Computed values

Sc-doped antipolar orthorhombic Pbca Hf0.5Zr0.5O2 with 6.25% Sc on the cation sites and 1.56% charge-compensating O vacancies on the O sites, in-plane lattice fixed to the polar phase's (001) plane at +2% biaxial strain, most stable orientation of this phase, one Hf15Zr15Sc2O63 special quasirandom structure; r2SCAN+rVV10; volume per cation site: 33.93 Å³; mean in-plane stress (positive if tensile): 6.9 GPa